First-principles data

1. triclinic ZnLiHB₂O₅ (P1): hybrid DFT (HSE06) formation energy -2.08 eV per atom
2. monoclinic UCu₂Ba₂Se₅ (C2/m): r²SCAN+rVV10 formation energy -1.56 eV per atom
3. RbLuW2O8 (C2/c): hybrid DFT (HSE06) formation energy -2.54 eV per atom
4. monoclinic TaAsO₄ (Cc): DFT (r2SCAN) formation energy -2.29 eV per atom
5. orthorhombic OsSc₄C₅ (Pmmm): DFT (r2SCAN) formation energy -0.36 eV per atom
6. Y2NbSiN5 (Ima2): DFT (r2SCAN) formation energy -1.52 eV per atom
7. Ba2HfReO6 (Pmma): DFT (r2SCAN) formation energy -2.96 eV per atom
8. tetragonal lithium cyanamide (I4/mmm): DFT (r2SCAN) formation energy -0.77 eV per atom